Compound  Case  Method  Remark  Result
amorphous O-Ti (33.3 at.% Ti, balance O)  Ba substitutional on Ti  HSE06 hybrid DFT  this method missed its lab check; a learned potential made the glass; only 3 of 6 sites gave a value  standard deviation over sites of the vertical level above valence band (charge -2 to -1) 0.04 eV
amorphous O-Zn-Sn (20 at.% Zn and 20 at.% Sn, balance O)  Ga substitutional on Zn, mean value for the sites sampled  r2SCAN meta-GGA  the same calculation in HSE06 failed its lab check; a learned potential made the glass; only 1 of 6 sites gave a value  transition level above valence band (+1/-1) 2.12 eV
amorphous Y$_{0.64}$Lu$_{0.36}$O$_{x}$  -  r2SCAN+rVV10  a learned potential made the glass  density 6.562 g/cm³; Young's modulus 118.934 GPa; mean coordination of the cations 5.996; mean bond length 2.259 Å; formation energy -3.791 eV/atom
amorphous Te$_{0.35}$S$_{0.33}$Ge$_{0.32}$  -  r2SCAN+rVV10  a learned potential made the glass  harmonic heat capacity (500 K) 0.309 J/(g K); harmonic heat capacity (600 K) 0.312 J/(g K)